Calculated properties

Compound  Symmetry  Method  Density of states within about 0.2 eV of the Fermi level [states/eV per atom]  Mean Fermi velocity [10⁵ m/s]
NbPtAl$_2$  P4/mmm, tetragonal  WC  0.442  4.405